Simulation summary

Formula & Symmetry & System & Method & Total magnetic moment per cell [μ_B] & Largest single-site spin moment (m$_{max}$) [μ_B] \\
\hline
RbKLi2Se2 & P4mm & Bi substituting for Se (site 2 of 2), 1 in 8 & HSE12 & 1 & 0.409 \\